Computed values

| formula | system | theory | remark | result |
|---|---|---|---|---|
| methylated amorphous SiO2 with 2.8 Si-CH3/nm² and 1.4 OH/nm² (model of SiOCH) | reaction O-H* + HfCp2Me2 → O-Hf(C5H5)Me2* + CpH (HfCp2Me2 = bis(cyclopentadienyl)dimethylhafnium), 1.45 nm² supercell, gas pressure 10 Pa | transition-state theory on optB88-vdW//r2SCAN+rVV10 | r2SCAN+rVV10 missed its lab check on sticking probabilities; one patch of a glass that a learned potential made; the slab may have a lower form; with estimated vibrations | log10[k(250 °C)/s⁻¹] for the adsorbed precursor state reacting 1.3 |
| a-Si3N4 with 4.3 NH2/nm² and 4.3 NH/nm² | reaction [C2H3O2]* + Ru(C6H6)(chd) → [C2H3O2]Ru(C6H6)* + chd (Ru(C6H6)(chd) = (benzene)(1,3-cyclohexadiene)ruthenium) at a full inhibitor layer of acetic acid (bound by AcOH + NH2* → C2H3O2* + NH3; 4.3 per nm²), less one molecule per cell,, 1.16 nm² supercell, gas pressure 10 Pa | transition-state theory on rev-vdW-DF2//r2SCAN+rVV10 | not checked against measurements; from a constrained structure, not a true saddle; its edge-sharing tetrahedra may be unusually reactive; one patch of a glass that a learned potential made; the slab has a lower form; the true top may be higher; with estimated vibrations | log10[k(250 °C)/s⁻¹] for the adsorbed precursor state reacting -14.0 |
| bare Ru(0001) surface | reaction Ta(NMe2)5 → Ta(NMe2)4* + NMe2* (Ta(NMe2)5 = pentakis(dimethylamido)tantalum) at a full inhibitor layer of aniline (bound by aniline → C6H6N* + ½ H2; 1.9 per nm²), 1.57 nm² supercell, gas pressure 10 Pa | transition-state theory on optB88-vdW//r2SCAN+rVV10 | not checked against measurements; with estimated vibrations | log10[k(250 °C)/s⁻¹] for the adsorbed precursor state reacting -9.6 |
| bare TiN(100) slab | reaction RuCp2 → C10H9Ru* + H* (by C-H scission, with the H going to the surface's N; RuCp2 = bis(cyclopentadienyl)ruthenium) at a full inhibitor layer of 3-hexyne (bound by hexyne → C6H9* + ½ H2; 2.8 per nm²), 1.78 nm² supercell, gas pressure 10 Pa | transition-state theory on optB88-vdW//r2SCAN+rVV10 | not checked against measurements; a spectator ligand has slipped on or left its metal; an unconfirmed saddle; its electronic state is in doubt; with estimated vibrations | log10[k(250 °C)/s⁻¹] for the adsorbed precursor state reacting -18.3 |
| amorphous Al2O3 with 7.2 OH per nm² | reaction O-H* + WCl5 → O-WCl4* + HCl at a full inhibitor layer of aniline (bound by aniline + OH* → C6H6N* + H2O; 4.5 per nm²), less one molecule per cell,, 1.11 nm² cell, gas at 10 Pa | transition-state theory on HSE06-D3(BJ)//r2SCAN+rVV10 | not checked against measurements; a surface atom is drawn up, over an unknown barrier; an unconfirmed saddle; one patch of a glass that a learned potential made; the slab has a lower form; with estimated vibrations | log10[k(400 °C)/s⁻¹] for the adsorbed precursor state reacting -2.0 |
| amorphous MoO3 with an OH density of 4.1 nm⁻², as a model of native Mo oxide | reaction Hacac → acac* + H* (by O-H scission; Hacac = acetylacetone (enol)), 1.46 nm² supercell, gas pressure 10 Pa | transition-state theory on HSE06-D3(BJ)//r2SCAN+rVV10 | r2SCAN+rVV10 missed its lab check on sticking probabilities; a structure isn't fully relaxed; one patch of a glass that a learned potential made; with estimated vibrations | log10[k(250 °C)/s⁻¹] for the adsorbed precursor state reacting 12.2 |
| bare W(110) surface | reaction [C2H5O]* + Ru(EtCp)2 → EtCp* + [C2H5O]Ru(EtCp) (Ru(EtCp)2 = bis(ethylcyclopentadienyl)ruthenium) at a full inhibitor layer of ethanol (bound by EtOH → C2H5O* + ½ H2; 6.7 per nm²), less one molecule per cell,, 1.48 nm² supercell, gas pressure 10 Pa | transition-state theory on optB88-vdW//r2SCAN+rVV10 | not checked against measurements; an inhibitor lifts off the surface, over an unknown barrier; from a constrained structure, not a true saddle; includes a rearrangement of the surface; the reference layer relaxed to a lower form; the top may be a constrained point on the way into the layer; with estimated vibrations | log10[k(250 °C)/s⁻¹] for the adsorbed precursor state reacting -15.2 |
| amorphous HfO2 surface with an OH density of 6.7 nm⁻² | reaction O-H* + Hf(NMe2)4 → O-Hf(NMe2)3* + HNMe2 (Hf(NMe2)4 = tetrakis(dimethylamido)hafnium) at a full inhibitor layer of (dimethylamino)trimethylsilane (bound by SiMe3(NMe2) + H* → SiC3H9* + C2H7N; 2.5 per nm²), less one molecule per cell,, 1.19 nm² supercell, gas pressure 10 Pa | transition-state theory on ωB97M-V//r2SCAN+rVV10 | not checked against measurements; from a constrained structure, not a true saddle; one patch of a glass that a learned potential made; with estimated vibrations | log10[k(250 °C)/s⁻¹] for the adsorbed precursor state reacting 12.0; log10 of the rate constant of the reverse reaction in s⁻¹ at 250 °C 11.2; log10 of the reactive sticking probability at 250 °C 0.0 |